Computed values

SevenNet-0 (machine-learned potential) run on hexagonal Al6 Co1 Si2 [No. 189] finished: E_form = -0.19 eV per atom
DFT-HSE06 run on trigonal Al1 O4 Sb1 [No. 152] finished: calculated energy gap = 4.72 eV
DFT-PBEsol run on monoclinic Au1 I2 In1 [No. 12], uniaxially strained by -0.5% along [100] finished: average volume per atom = 37.6 Å3/atom
optB88-vdW run on ScPdAg [Cmcm], +4.5% shear strain between [010] and [100] finished: density of states within about 0.2 eV of the Fermi energy = 0.499 states/eV per atom